Ge(111), with one F on each top Ge atom, etch step (*Ge)2GeF2 + Cl2(g) → (*Ge)GeClF2 + *GeCl (Cl2 breaking the Ge-Ge back bond; once the site has reacted with 1 F2), 1.25 nm² cell | r2SCAN+rVV10 (remark: an adsorbed atom starts beneath the surface; other bonds change too) | length of the new Ge-Cl bond in the product (shorter of two): 2.11 Å | length of the new Ge-Cl bond in the product (longer of two): 2.22 Å